Calculated properties

PBEsol on HSE06 geometries gives a Ta_Ga center in cubic gallium arsenide (charge +1, spin 1/2, about D2d symmetry, nucleus: As with 4 Ga at 2.45 to 2.46 Å, 4.7 Å from the atom with the most spin, mean of 8 alike) an arsenic-75 quadrupolar coupling constant C_Q of 5.87 MHz and a local spin population from Voronoi analysis of 0.002 electrons.